Q: What does HSE06 on r2SCAN geometries give for an In atom (bonded to 5 O; 3.64 Å from the defect) at an O vacancy (charge +2; the missing O was bonded to 1 In, 1 Ga and 1 Zn; nearest metals Ga at 2.1 Å, Zn at 2.1 Å, In at 2.2 Å, Ga at 3.1 Å and Ga at 3.3 Å) in amorphous multicomponent oxide with In, Ga and Zn cations in a mole ratio of 3:2:1 (remark: such values missed their lab check, which had only other elements; a learned potential made the glass)?
A: The QCC C_Q for In-115 is -227 MHz.

Task: estimate the PBEsol on HSE06 geometries result for a F–Cl defect pair (F_i–Cl_O) in m-zirconium(IV) oxide (charge -1, spin 1/2, on the O site with 3 Zr at a mean 2.09 Å, about C1 symmetry, nucleus: Cl with 4 Zr at 2.48 to 2.85 Å, 5 O at 2.54 to 2.82 Å and 1 F at 2.55 Å, part of the defect, 2.48 Å from the atom with the most spin) (remark: the sign means little, as η is near 1).
Answer: ³⁵Cl quadrupole coupling constant -12.2 MHz